HfGeTi2Se8 [Pmm2, #25]
functional: GGA-PBE
density of states within about 0.4 eV of the Fermi level: 0.319 states/eV per atom

Al3Rh2Ir [C2/m, #12], -1.2% biaxial strain in the (001) plane
functional: GGA-PBEsol
remark: doubtful: the average over energy may be far from the value at the Fermi level itself, and can even change the other way
density of states within about 0.4 eV of the Fermi level: 0.277 states/eV per atom

Ni5PtMn6 [P2/m, #10]
functional: GGA-PBEsol
density of states within about 0.4 eV of the Fermi level: 0.702 states/eV per atom
spin polarisation near the Fermi level: -33.37 %
largest spin moment on one atom: 3.550 μB

Mo3WZr2N6 [P3m1, #156], -2% biaxial strain in the (11-20) plane
functional: GGA-PBEsol
density of states within about 0.4 eV of the Fermi level: 0.371 states/eV per atom
energy relative to the unstrained cell: 18.90 meV/atom
mean in-plane stress, positive in tension: -14.50 GPa